Calculations on silicon diffusion by exchange with a vacancy in ZrB2 in P6/mmm (on Zr's site, paired with a vacancy of Zr) with r2SCAN yield a q_Bader(Si) at the transition state of 0.44 e, a μ(Si) at the transition state of 0 μB, a saddle-point relaxation volume of -0.5 Å3, a shortest Si-B interatomic distance at the saddle point of 2.22 Å and a shortest Si-Zr interatomic distance at the saddle point of 2.60 Å. Calculations on a shorted capacitor of tetragonal (P42/nmc) Hf0.5Zr0.5O2 (100) between RuAl(110) electrodes (8 cation planes thick, ordered alloy, clamped to the polar phase's lattice, pseudocubic indices, fourfold axis in the plane along the polar phase's long axis, CsCl-type RuAl strained to fit the film, abrupt single-domain model) with spin-polarized r²SCAN+rVV10 on geometries relaxed without spin (remark: the same calculation in HSE06 missed its lab check) yield a mean electron SBH of the two contacts of 1.29 eV and a ΦBp (mean of top and bottom interfaces) of 3.56 eV. With HSE06 on r²SCAN geometries, we obtain for an O atom (bonded to 2 In and 1 Zn; to 3 In and 1 Zn without the defect; 1.53 Å from the defect) at interstitial H (charge +1; as a hydroxyl; nearest metals Ga at 2.3 Å, In at 2.7 Å, In at 2.7 Å, In at 2.9 Å and In at 2.9 Å) in amorphous In-Ga-Zn oxide (In:Ga:Zn = 3:1:2) (remark: such values missed their lab check; a learned potential made the glass; includes a lasting rearrangement of the glass) a nuclear quadrupole coupling constant C_Q of ¹⁷O of 2.84 MHz. With HISS, we obtain for an oxygen–vacancy defect pair (O_As–V_As) in GaAs (net spin 1 μB at charge +1 and 0 μB at charge 0, in a metastable form at charge +1) (remark: one charge is never the lowest (negative U); this method missed its lab check) an E(+/0) - E_VBM of 0.60 eV and an E_CBM - E(+/0) of 1.12 eV. With r2SCAN, we obtain for N_Si at the 60° perfect dislocation in Si in Fd-3m (Burgers vector 1/2⟨110⟩, line along ⟨110⟩, glide plane (111), core structure: glide set, with a 5/7 ring and its core atoms paired along the line, one defect per 15.4 Å of line) (remark: this method missed its lab check) a defect–dislocation binding energy at EF = EV + 0.21 eV, positive for attraction of 2.14 eV and a defect–dislocation binding energy at EF = EV + 0.34 eV, positive for attraction of 2.14 eV. Calculations on a rhodium-for-hafnium substitution in HfZrO4 in Pc (net spin 2 μB at charge +1 and 1 μB at charge 0) with HISS + one-dimensional multiphonon theory with HSE06 coupling (remark: the host also self-traps holes; from an extrapolated curve; near or past the s-wave limit, so it only shows fast capture; such values missed their lab check badly, and real capture can be far faster) yield a σp(T = 300 K) for direct multiphonon capture of a hole at a defect of charge 0 of 1.6e-14 cm². With r²SCAN+rVV10, we obtain for polar orthorhombic (Pca21) HfO2 with S on 1.56% of the anion sites (stress-free, Hf32O63S cell, single domain, axis 1 the long one and 3 along the polarization as counted from fluorite) (remark: not checked against measurements) an elastic stiffness C44 of 95 GPa, an elastic stiffness C55 of 99 GPa and an elastic stiffness C66 of 138 GPa. With transition-state theory on HSE06-D3(BJ)//r²SCAN+rVV10 with a ωB97M-V cluster correction, we obtain for the etch step (*O)SiF3 + HCl(g) + NH3(g) → *OH + NH3(g) + SiClF3(g) (HCl breaking the last Si-O back bond, with NH3 as the proton's relay; once the site has reacted with 2 HF) on α-cristobalite SiO2(101) with 4.9 single silanols per nm² (1.63 nm² cell) (remark: r2SCAN+rVV10 missed its lab check on barriers; a higher saddle may lie on the way; a proton is already shared or passed in the adsorbed state; the products lie above the transition state; the saddle covers only a later part of the step) a log10 of the forward rate constant (s⁻¹) at 25 °C, starting from the adsorbed reactant of -12.5, a log10 of the forward rate constant (s⁻¹) at 250 °C, starting from the adsorbed reactant of -1.9 and a log10 of the forward rate constant (s⁻¹) at 600 °C, starting from the adsorbed reactant of 3.9.